compound & system & functional & quadrupole coupling eQVzz/h of ⁶⁹Ga [MHz] & net spin on the atom (in its Voronoi cell) [electrons] \\
\hline
wurtzite GaN & Co$_\text{Ga}$, charge -1, spin 3/2, about C3v symmetry, nucleus: Ga with 4 N at 1.95 to 1.97 Å, 5.17 Å from the atom with the most spin & r²SCAN on HSE06 geometries & 5.82 & 0.001 \\